Calculated properties

According to HSE06, a neutral aluminum vacancy in B3 aluminum antimonide (32-atom cell) (remark: doubtful: the moment doesn't fit the electron count, so bands are partly filled on this k-mesh) has a net spin moment of the cell of 0.749 μB and a largest spin moment on one atom of 0.075 μB.
According to PBEsol, a neutral nitrogen vacancy (site 4 of 4) in In₅AlN₆ in R3 (24-atom cell) (remark: doubtful) has a net spin moment of the cell of 0.104 μB and a largest spin moment on one atom of 0.010 μB.